First-principles data

crystal  space group  case  theory  surface energy γ [J/m2]
AgGeAsSe3  Cc  (100) surface  r²SCAN  0.35
monoclinic Cu3Nb7O19(010) surface  #5  -  r2SCAN+U  0.86
NaGeVO5  P21/c  (100) surface  r2SCAN+rVV10  0.79
PrNi5P2  Immm  (100) surface, no spin  r²SCAN  1.56
hexagonal SrNi2Ge(10-13) surface  #194  non-spin-polarized  r²SCAN  1.19
cubic TiWRe2(110) surface  #225  -  r²SCAN  3.44
tetragonal Ti4TaN5(001) surface  #87  -  r²SCAN  1.46
tetragonal Hf2Zr2CuAu(110) surface  #123  -  r²SCAN  1.93